Calculated properties

Compound  Case  Functional  Average bond length between a Ge atom in the sixth atomic layer and its host neighbors [angstrom]  Mean length of the Ge atom's bonds to the host (in the ninth atomic layer) [Å]
hydrogen-covered silicon (001)-2×1 surface with its in-plane lattice parameter changed by −3.0%  neutral Ge atom on Si's site, 2.22 nm² cell  r2SCAN+rVV10  2.36  2.36